DFT results

rev-vdW-DF2//r2SCAN+rVV10 run on (001)-(2×1) surface of Si, clean away from the reaction site, reaction SiH2CH3* → SiH(CH3)* + H* (decomposition of an adsorbed fragment; the group's H moves to a surface Si atom that is bonded to its site, and its Si atom bonds to a surface Si atom that is bonded to its site) at neighbouring atoms of two dimers in one row (Si-SiH2CH3 and Si-H), 2.36 nm² cell (remark: not checked against measurements; a bare dimer is flat rather than buckled in some state; a structure isn't fully relaxed; its electronic state is in doubt) finished: reaction energy (to the product, at the best site found) = -0.63 eV
LAK on r2SCAN geometries run on amorphous indium gallium zinc oxide with an atomic ratio of In:Ga:Zn = 1:1:4, Ga atom (bonded to 4 O; 2.38 Å from the defect) at an O vacancy (charge +2; the missing O was bonded to 2 In, 1 Ga and 1 Zn; nearest metals In at 1.9 Å, Zn at 2.0 Å, Ga at 2.4 Å, In at 2.6 Å and Zn at 3.2 Å) (remark: such values missed their lab check; a learned potential made the glass) finished: quadrupole coupling C_Q of ⁷¹Ga = 31.8 MHz
PBE0-D3(BJ)//ωB97X-D3(BJ) run on gas-phase ligand exchange Ir(acac)(cod) + Si2H6 → IrH(cod) + CH3C(O)CHC(CH3)OSiH2SiH3, acac: acetylacetonate, cod: 1,5-cyclooctadiene (remark: not checked against measurements) finished: transition-state enthalpy at 298 K (relative to the separated reactants, singlet path, step 1 of 2) = 8.6 kJ/mol
transition-state theory on HSE06-D3(BJ)//r2SCAN+rVV10 run on α-cristobalite SiO2(101) with 4.9 single silanols per nm², etch step (*O)3GeF + H2O(g) → (*O)2GeF(OH) + *OH (H2O breaking the Ge-O back bond; Ge in place of the reacting Si atom), 1.63 nm² cell (remark: r2SCAN+rVV10 missed its lab check on barriers; a higher saddle may lie on the way) finished: log10 of the rate of crossing the barrier in s⁻¹ (from the gas at 1 Torr, per free site, 25 °C) = -11.0, log10 of the rate of crossing the barrier in s⁻¹ (from the gas at 1 Torr, per free site, 250 °C) = -5.5, log10 of the rate of crossing the barrier in s⁻¹ (from the gas at 1 Torr, per free site, 600 °C) = -2.5, log10 of the rate constant of crossing the barrier in s⁻¹ (from the adsorbed state, 25 °C) = -10.8, log10 of the rate constant of crossing the barrier in s⁻¹ (from the adsorbed state, 250 °C) = -1.1, log10 of the rate constant of crossing the barrier in s⁻¹ (from the adsorbed state, 600 °C) = 4.0
harmonic transition-state theory on optB88-vdW//rev-vdW-DF2 run on reaction Al(CH3)2BrCl* → Al(CH3)BrCl* + CH3* on Al-terminated γ-TiAl(110) (remark: the same calculation in rev-vdW-DF2 missed its lab check on barriers; a lower path, on which other bonds change too, may exist) finished: log10 of the forward rate constant in s⁻¹ (200 °C) = 1.1, log10 of the forward rate constant in s⁻¹ (300 °C) = 3.2, log10 of the forward rate constant in s⁻¹ (400 °C) = 4.6, log10 of the backward rate constant in s⁻¹ (300 °C, per site at unit coverages) = 1.7
scalar-relativistic PBE0 run on chromium–nickel neutral-atom pair in isolation, lowest electronic state found, head-on collision, by centre-of-mass energy (remark: not checked against measurements) finished: distance of closest approach (at 1000 eV) = 0.516 Å, distance of closest approach (at 3000 eV) = 0.3595 Å
r2SCAN+rVV10 run on bare W(110), reaction Hf(NMe2)4 → Hf(NMe2)3* + NMe2* (Hf(NMe2)4 = tetrakis(dimethylamido)hafnium) at a full inhibitor layer of trichloro(propyl)silane (bound by Si(nPr)Cl3 → SiC3H7* + 3 Cl*; 1.3 per nm²), 1.48 nm² cell (remark: not checked against measurements; the inhibitors move aside, over an unknown barrier) finished: reaction energy (from the separated reactants to the adsorbed products) = -1.98 eV
PBEsol ΔSCF on r2SCAN+rVV10 geometries run on hexagonal La2O3(0001) hydroxylated to 10.0 OH groups/nm², C atom (in C4H12HfN2; bonded to 3 H and N; one of 4 alike) of the adsorbed product of the step O-H* + O-Hf(NMe2)3* → (O)2Hf(NMe2)2* + HNMe2 (earlier: Hf(NMe2)4 binds at O-H and loses NMe2 as HNMe2), coverage 0.83 per nm² (remark: its lab check passed, but had no case like this; one of several forms of this termination; the surface is metastable, as it has a lower form; the product may have lower forms; a little less sure, as it converged slowly) finished: core-level C 1s binding energy (from the vacuum level of the adsorbate-free surface, calibrated to one measured line) = 289.25 eV
transition-state theory on r2SCAN+rVV10 (no better than guessing on published processes) run on bare Ru(0001) surface relative to amorphous SiO2 with 4.1 OH nm⁻², initial uptake of tricarbonyl(trimethylenemethane)ruthenium after the inhibitor acetylacetone (enol) (100 Pa; a layer with a one-molecule gap in each cell wherever it stays), precursor at 10 Pa (remark: this method missed its lab check on sticking probabilities; first steps on ideal surfaces, not a film's selectivity; one patch of a glass that a learned potential made; the limits are for a further step that takes 1 s or no time; the reference surface relaxed to a lower form; the slab has a lower form; this approach missed its lab check on selectivity; uptake on Ru(0001) is rough) finished: lower limit of log10 of the uptake rate on Ru(0001) over that on SiO2 (250 °C) = 7.2, lower limit of log10 of the uptake rate on Ru(0001) over that on SiO2 (350 °C) = 6.9, upper limit of log10 of the uptake rate on Ru(0001) over that on SiO2 (250 °C) = 8.7, upper limit of log10 of the uptake rate on Ru(0001) over that on SiO2 (350 °C) = 10.2
r²SCAN run on +2 charge state of the peroxide created when holes self-trap in amorphous In2O3, mean over sites at the top of the valence band (remark: a learned potential made the glass; not checked against measurements, and a related check on crystals missed) finished: transition level below conduction band (+2/0) = 0.88 eV, transition level above valence band (+2/0) = 0.15 eV
PBE0-D3(BJ) run on gas-phase reaction ZnMe(OH) → ZnMe + OH finished: Zn-O distance to the leaving ligand in the reactant = 1.769 Å, total Wiberg-Mayer bond order to the leaving ligand = 0.43, relaxed force constant of the bond that breaks = 351 N/m, Bader charge on the leaving ligand in the reactant = -0.65 e, electronic dissociation energy to unrelaxed fragments = 428 kJ/mol
PBEsol run on rutile TiO2 codoped with 1 Er_Ti and 1 F_O per 8 f.u., lowest arrangement found, stress-free, space group Cm, the ideal rutile cell's axes a ≤ b (remark: not checked against measurements) finished: lattice constant a = 4.689 Å, lattice constant b = 4.689 Å, lattice constant c = 3.007 Å, volume per formula unit = 33.02 Å³, largest deviation of a cell angle from 90° = 2.8 degrees
CCSD(T)//ωB97X-D3(BJ) run on gas-phase dissociative electron attachment e⁻ + GeMe(OH)2 → GeMe(OH)⁻ + OH (remark: not checked against measurements) finished: thermochemical threshold energy at 0 K = 2.47 eV
ωB97X-D3(BJ) run on gaseous ZnH(NEtMe), name: (ethylmethylamido)hydridozinc finished: zero-point energy = 3.177 eV
transition-state theory on r2SCAN+rVV10 run on vitreous GeS2, one H2 molecule (remark: not checked against measurements; a learned potential made the glass; uncertain by an order of magnitude or more; a real film may be far more permeable; in some cells the top is approximate, as no saddle converged, or one of the path's saddles is unconfirmed, so the barrier may be too low) finished: log10 of the permeability in mol/(m s Pa) (dilute gas, 25 °C, median over 5 cells) = -17.0, log10 of the permeability in mol/(m s Pa) (dilute gas, 200 °C, median over 5 cells) = -15.3, log10 of the permeability in mol/(m s Pa) (dilute gas, 400 °C, median over 5 cells) = -14.4
PBE0-D3(BJ)//ωB97X-D3(BJ) run on unimolecular gas-phase decomposition of Si(SiH3)2 to Si(SiH3) + SiH3 (remark: not checked against measurements) finished: bond dissociation energy at 0 K = 2.65 eV